glassy InGaZnO4, H atom (neighbours Zn at 1.60 Å (which has 3 O), In at 1.90 Å (5 O); nearest O at 2.59 and 2.61 Å) at an O vacancy holding two H (charge 0; as two H on metals; the missing O was bonded to 3 In and 1 Zn; nearest metals Zn at 1.9 Å, In at 2.2 Å, In at 2.2 Å, In at 2.3 Å and Zn at 3.0 Å); DFT-r2SCAN (remark: such values missed their lab check, which had only other elements; a learned potential made the glass); ²H quadrupolar coupling constant (C_Q) 0.073 MHz; electric field gradient asymmetry parameter 0.30